Within DFT (LDA), RbCsBr2 in R-3m (remark: without LO-TO splitting) is found to have a highest zone-center phonon of 94 cm-1.
Within SevenNet-0 (machine-learned potential), Pd<sub>3</sub>Au in I4/mmm (at 2 GPa) (remark: without LO-TO splitting) is found to have a highest zone-center phonon of 164 cm-1.